According to r2SCAN+rVV10//rev-vdW-DF2, BHOC(CF₃)(CHC(CF₃)(O)) adsorbed on the Rh(211) surface (remark: the same calculation in rev-vdW-DF2 missed its lab check; some starts fell apart, so it may be short-lived; the slab's lower magnetic state isn't used) has a formation energy, gas references BH₃, H₂O, CH₄, HF and H₂ of 5.67 eV.
At the r2SCAN+rVV10//rev-vdW-DF2 level, PF2 adsorbed on Co/Si-terminated CoSi(100) (remark: the same calculation in rev-vdW-DF2 missed its lab check; the slab's lower magnetic state isn't used) shows a formation energy w.r.t. HF(g) + PH₃(g) + H₂(g) of -2.05 eV.
According to HISS, an O vacancy near the interface of amorphous Al2O3 on amorphous In3GaZn2O8 (6.8 Å into the amorphous In3GaZn2O8 from interface 1, at a site bonded to 1 Ga + 1 In + 2 Zn, Fermi level at the VBM of amorphous In3GaZn2O8, against O2 molecules) (remark: one site in one model; includes a wider rearrangement of the stack; not converged with the cell's size; not checked against measurements) has a formation energy of the +1 charge state of 0.94 eV and a formation energy of the 0 charge state of 3.48 eV.
According to HISS, the N_O defect in a-Ga-Zn-O (Ga/Zn = 1/2) (EF at CBM, vs. ½N₂ and ½O₂, original O-site coordination: 1 Ga (1.92 Å) + 3 Zn (1.96, 1.99, 2.09 Å)) (remark: a learned potential made the glass; not checked against measurements, and a related check on crystals missed; one site in one model) has an energy required to form the defect in charge state +1 of 6.46 eV and an energy required to form the defect in charge state -1 of 2.86 eV.
At the r2SCAN+rVV10//rev-vdW-DF2 level, Ru(acac) adsorbed on Ru(10-11) (acac: acetylacetonate) (remark: the same calculation in rev-vdW-DF2 missed its lab check; close to its periodic image, so may depend on the cell's size) shows a formation energy ΔEf with respect to solid ruthenium and gaseous CH₄, H₂O and H₂ of 4.44 eV.
According to HSE06, oxygen vacancy in amorphous indium–gallium oxide (In:Ga atomic ratio 3:1) (site-averaged, Fermi level at the conduction band minimum (n-type limit), ½O₂ reference) (remark: a learned potential made the glass; not checked against measurements; some of its traps are shallow in r2SCAN, and may ionise in a larger cell) has an energy required to form the defect in charge state 0 of 3.51 eV.
According to r2SCAN+rVV10//rev-vdW-DF2, MoCl* on O-precovered Mo(110), 10.7 O nm⁻² (lateral cell area: 1.12 nm²) (remark: the same calculation in rev-vdW-DF2 missed its lab check on clean surfaces; the layer rearranges into a higher form than its reference, and a lower one may exist; the layer has a lower arrangement that the search missed) has a formation energy relative to Mo(s), HCl(g) and H₂(g) of -0.13 eV and an E_ads − E_ads(clean surface), positive if weaker of 0.68 eV.
According to RPBE on r2SCAN geometries, a neutral missing vanadium atom (Va_V) in VN (space group P-6m2) (Δμi ≤ 0 and vacancy E_f ≥ 0 as the only bounds on the rich limits, no limits from other compounds) (remark: not checked against measurements) has an energy of formation at V-rich chemical potentials of 4.03 eV and an energy of formation at N-rich chemical potentials of 2.08 eV.
According to HSE06, a peroxide O-O dimer (self-trapped holes, defect charge +2) in amorphous In-Ga-O (1:5 In:Ga) (localized within a few Å of an O site at the valence band maximum, originally coordinated by one Ga (1.86 Å) and two In (2.03, 2.13 Å), Fermi level at the CBM, referenced to the defect-free film) (remark: a learned potential made the glass; not checked against measurements, and a related check on crystals missed; one site in one model) has an energy required to form the defect in charge state +2 of 3.81 eV.
At the r2SCAN+rVV10//rev-vdW-DF2 level, SiH₂SiH₂ on Si-terminated hexagonal MoSi₂(10-11) (remark: the same calculation in rev-vdW-DF2 missed its lab check; some starts fell apart, so it may be short-lived) shows a formation energy relative to SiH₄(g) and H₂(g) of -1.43 eV.
At the optB88-vdW//rev-vdW-DF2 level, SiH₂CH₃* on Ni/Si-terminated NiSi(111) (remark: the same calculation in rev-vdW-DF2 missed its lab check) shows a formation energy w.r.t. CH₄(g) + SiH₄(g) + H₂(g) of -0.75 eV.
According to RPBE//rev-vdW-DF2, Zr(cyclo[CCHCHCHCH])(N(CH3)2)3 adsorbed on Si-terminated ZrSi2(021) (axes c < a < b) (remark: the same calculation in rev-vdW-DF2 missed its lab check; some starts fell apart, so it may be short-lived) has a formation energy ΔEf with respect to solid zirconium and gaseous CH₄, NH₃ and H₂ of 11.93 eV.
At the optB88-vdW//rev-vdW-DF2 level, Sc(cyclo[CCHCHCHCH])Cp2 adsorbed on Al/Sc-terminated Al3Sc(111) (remark: the same calculation in rev-vdW-DF2 missed its lab check; the surface itself rearranges) shows a formation energy relative to Sc(s), CH₄(g) and H₂(g) of 12.49 eV.
According to r²SCAN, O vacancy near the amorphous HfO₂/amorphous In₃GaZn₂O₈ interface (a-In₃GaZn₂O₈ side, 2.8 Å from interface 2, local coordination 3 In + 1 Zn, Fermi level at the valence band maximum of a-In₃GaZn₂O₈, O₂ molecule reference) (remark: one site in one model; a lower structure may be missing; not checked against measurements) has a formation energy of the +2 charge state of 1.51 eV.
At the RPBE//rev-vdW-DF2 level, Al(N(CH3)2)Cp adsorbed on Al/Co-terminated CoAl(110) (remark: the same calculation in rev-vdW-DF2 missed its lab check) shows a formation energy ΔEf with respect to solid aluminum and gaseous CH₄, NH₃ and H₂ of 7.37 eV.
According to r²SCAN, amorphous InGaZnO₄ (quenching rate = 270 K/ps) with one O atom replaced by N (O site with nearest neighbors before doping at 1.87 and 1.92 Å (Ga), 2.18 Å (In) and 2.22 Å (Zn), EC − EF = 0, energies referred to ½N₂ and ½O₂) (remark: a learned potential made the glass; not checked against measurements, and a related check on crystals missed; a single hole may be bound too weakly; one site in one model; may include the glass's own relaxation) has an energy required to form the defect in charge state 0 of 4.72 eV.
At the HSE06 level, the N_O defect in a-In-Ga-O (In/Ga = 2/1) (EF at CBM, vs. ½N₂ and ½O₂, original O-site coordination: 1 Ga (1.90 Å) + 3 In (2.14, 2.20, 2.43 Å)) (remark: a learned potential made the glass; not checked against measurements, and a related check on crystals missed; a single hole may be bound too weakly; one site in one model) shows an energy required to form the defect in charge state 0 of 4.94 eV.
According to RPBE//rev-vdW-DF2, tmm adsorbed on N-terminated ε-TaN(10-11) (tmm: trimethylenemethane) (remark: the same calculation in rev-vdW-DF2 missed its lab check) has a formation energy relative to CH₄(g) and H₂(g) of 3.45 eV.
According to r2SCAN+rVV10//rev-vdW-DF2, CH₂NC* on Al/Rh-terminated RhAl(110) (remark: the same calculation in rev-vdW-DF2 missed its lab check) has a formation energy w.r.t. CH₄(g) + NH₃(g) + H₂(g) of 3.94 eV.
At the HSE06 level, oxygen vacancy in amorphous indium–gallium–zinc oxide (In:Ga:Zn atomic ratio 3:1:2) (O environment 2In + 1Zn, 3-site mean, EF at the conduction band edge, with respect to ½O₂) (remark: a learned potential made the glass; not checked against measurements) shows an energy required to form the defect in charge state +2 of 1.94 eV.
At the RPBE//rev-vdW-DF2 level, CCCCC adsorbed on δ-Ni₂Si(100) (b < a < c setting) with Ni termination (remark: the same calculation in rev-vdW-DF2 missed its lab check) shows a formation energy relative to CH₄(g) and H₂(g) of 11.07 eV.
According to rev-vdW-DF2, SiHCl2 adsorbed on Si-terminated CoSi2(111) (remark: this method missed its lab check) has a formation energy w.r.t. HCl(g) + SiH₄(g) + H₂(g) of -2.63 eV.
At the HISS level, the O₂ interstitial in amorphous In₂O₃ (relative to O₂ in the gas phase, Fermi level at the CBM, averaged over positions next to voids) (remark: a learned potential made the glass; not checked against measurements, and a related check on crystals missed; without dispersion) shows an energy required to form the defect in charge state 0 of 1.09 eV, an energy required to form the defect in charge state -1 of 0.23 eV and an energy required to form the defect in charge state -2 of -0.29 eV.
According to HSE06, F interstitial in amorphous In-Ga-Zn-O (In:Ga:Zn = 3:1:1) (fluoride site at q = -1, F–In bond lengths 2.15 and 2.27 Å, Fermi level at the CBM, referenced to ½F₂) (remark: a learned potential made the glass; not checked against measurements; one site in one model) has an energy required to form the defect in charge state -1 of -3.13 eV.